r²SCAN predicts that c-Si (Fd-3m) at a substitutional B doping level of 9.2×10²⁰ cm⁻³ (atomic fraction 1.85%) (periodic charge-neutral doping, pristine r2SCAN lattice constants, SOC not included) (remark: the same calculation in HSE06 missed its lab check) has a calculated change in the band gap on doping (between the host-like band edges) of -0.016 eV. DD-r²SCAN gives an Ir_Al center in α-Al₂O₃ (spin magnetic moments of 2 and 1 μB in charge states -2 and -3, respectively) (remark: one charge is never the lowest (negative U); the spin is unsure) a transition level above valence band (-2/-3) of 8.34 eV and a transition level below conduction band (-2/-3) of 1.81 eV. r²SCAN ΔSCF on r²SCAN+rVV10 geometries gives a Cl atom (bonded to Si) of intact adsorbed SiCl2 on pristine Ru(0001) (adsorbed at a surface density of 0.99 × 10¹⁴ per cm²) (remark: its lab check passed, but had no case like this; at best metastable, as a reacted form is lower) a core-level Cl 2p3/2 binding energy (from the Fermi level, calibrated to one measured line) of 198.74 eV. a collision-limit estimate on PBE0-D3(BJ) gives the gas-phase reaction ScPhCl2 → ScCl2 + Ph (remark: not checked against measurements) a log10 of an upper bound on the high-pressure rate constant in s⁻¹ (200 °C) of -17.4, a log10 of an upper bound on the high-pressure rate constant in s⁻¹ (300 °C) of -11.2 and a log10 of an upper bound on the high-pressure rate constant in s⁻¹ (400 °C) of -6.8. B2GP-PLYP-D3(BJ)//ωB97X-D3(BJ) gives the gas-phase dissociative ionization e⁻ + W(CO)5(NH3) → W(CO)4(NH3) + CO⁺ + 2 e⁻ (remark: not checked against measurements) a thermochemical threshold energy at 0 K of 15.91 eV. HSE06 on r²SCAN geometries gives an O atom (neighbours Ga at 1.84 Å (which has 4 O), Ga at 1.96 Å (5 O), In at 2.11 Å (5 O); 2.43 Å from the defect) at an O vacancy (charge +2; the missing O was bonded to 1 In, 1 Ga and 1 Zn; nearest metals In at 2.5 Å, Zn at 2.7 Å, Ga at 2.8 Å, Zn at 3.0 Å and In at 3.1 Å) in amorphous InGaZnO4 of low density (5.24 g/cm³) (remark: such values missed their lab check; a learned potential made the glass) a quadrupole coupling C_Q of ¹⁷O of 3.14 MHz and a field-gradient asymmetry η of 0.25. HISS predicts that interstitial O₂ in an amorphous In–Ga–Zn oxide with atomic ratio In:Ga:Zn = 1:4:1 (site adjoining a void, optimized at q = 0 to O₂ of spin multiplicity 3, one O with a 2.44 Å bond to Zn, the other with no M–O bond) (remark: a learned potential made the glass; not checked against measurements, and a related check on crystals missed; one site in one model) has an effective correlation energy U of -0.66 eV. RPBE on rescaled rev-vdW-DF2 geometries gives out-diffusion of carbon at the (110) face of molybdenum (carbon at 1.8 atoms/nm², resurfacing from the most favorable site at most 2.15 Å deep to the most favorable surface site) an overall barrier (without zero-point energy) of 0.98 eV. r²SCAN+rVV10 predicts that SiH₂I₂ adsorbate on a clean InP(110) substrate (molecular adsorbate, areal density 0.68 nm⁻²) (remark: at best metastable, as a reacted form is lower in r2SCAN+rVV10) has a deformation energy of the surface of 0.04 eV, a deformation energy of the adsorbate of 0.01 eV, an interaction energy of the deformed adsorbate and surface of -0.99 eV, a nonlocal dispersion term of the adsorption energy of -0.41 eV, a zero-point energy change on adsorption of 0.01 eV and a highest harmonic wavenumber of the adsorbate of 2275 cm-1. DD-r²SCAN predicts that the (Vac_Mg + B_Mg) complex in MgO (Fm-3m, No. 225) (lowest-energy structure taken separately for each charge) (remark: not checked against measurements) has a lowest principal value of the elastic dipole (positive if it expands the crystal) (charge -1, Fermi level at the valence band top) of -3.2 eV, a middle principal value of the elastic dipole (positive if it expands the crystal) (charge -1, Fermi level at the valence band top) of 0.4 eV and a highest principal value of the elastic dipole (positive if it expands the crystal) (charge -1, Fermi level at the valence band top) of 8.1 eV. r²SCAN gives wurtzite ZnO with Na on 8.33% of the cation sites and Ga on 8.33% of the cation sites (stress-free, one quasi-random Zn40Na4Ga4O48 cell) (remark: the same calculation in r2SCAN+rVV10 missed its lab check) an optical permittivity perpendicular to c of 4.18 and an optical permittivity along c of 4.22. CCSD(T)//ωB97X-D3(BJ) gives gaseous ZnEt(OH) (name: ethyl(hydroxo)zinc) (remark: not checked against measurements) a vertical ionization energy of 10.07 eV and an adiabatic ionization energy of 9.41 eV.